DFT results

- a-InGaZnO₄ obtained at a quenching rate of 3 K ps⁻¹, Zn atom (bonded to 4 O; 2.29 Å from the defect) at interstitial H (charge -1; as a hydroxyl; nearest metals Zn at 2.3 Å, Zn at 2.5 Å, In at 2.6 Å, In at 2.6 Å and Ga at 3.0 Å): DFT-r2SCAN (remark: such values missed their lab check; a learned potential made the glass; it may ionize in a larger cell; metals trap two of the electrons, and in HSE06 such forms are almost never as stable as charge +1) ⁶⁷Zn quadrupolar coupling constant C_Q 20.9 MHz, electric field gradient asymmetry parameter 0.56